Calculated properties

1. O interstitial near the amorphous SiO2/amorphous InGaZnO4 interface, in a-InGaZnO4, 4.7 Å from interface 1, bonded to 1 In, 1 O and 1 Zn for q = +2, to 1 Ga, 1 In and 1 Zn for q = -2: HISS (remark: one site in one model; a metastable level in HSE06; the glass itself may hold the carrier; not converged with the cell's size; the same calculation in HSE06 missed its lab check) (0/-1) charge transition level above the VBM of amorphous InGaZnO4 3.23 eV